According to r2SCAN+U, K$_3$Ba$_2$WO$_6$ in P-1, No. 2 has a heat of formation of -2.3 eV per atom.

At the r2SCAN meta-GGA level, PdPtGa2 in P21 shows a heat of formation of -0.7 eV per atom.

At the r2SCAN meta-GGA level, Ba$_4$MgIn$_2$ in R-3m, No. 166 shows a heat of formation of -0.3 eV per atom.

At the r2SCAN meta-GGA level, Hf2ZrNiPd3As4 in Pm shows a heat of formation of -0.9 eV per atom.

At the r2SCAN+rVV10 level, Ga$_2$GeTe$_4$ in I-4, No. 82 shows a heat of formation of -0.2 eV per atom.

At the r2SCAN meta-GGA level, Mg4RhCu in P4/mmm shows a heat of formation of -0.2 eV per atom.

According to r2SCAN meta-GGA, Ba$_3$Cu$_2$Si$_4$ in C2/m, No. 12 has a heat of formation of -0.4 eV per atom.

At the r2SCAN meta-GGA level, YZrCu3 in Cmcm shows a heat of formation of -0.2 eV per atom.

At the r2SCAN meta-GGA level, Th$_2$Mn$_2$Si$_2$C in C2/m, No. 12 shows a heat of formation of -0.6 eV per atom.

At the r2SCAN meta-GGA level, TiCuP in Pnma, No. 62 shows a heat of formation of -0.8 eV per atom.

According to r2SCAN meta-GGA, Ta$_3$Ga$_7$ in C2/m, No. 12 has a heat of formation of -0.1 eV per atom.

According to r2SCAN meta-GGA, La$_4$AgIn$_{12}$ in Im-3m, No. 229 has a heat of formation of -0.6 eV per atom.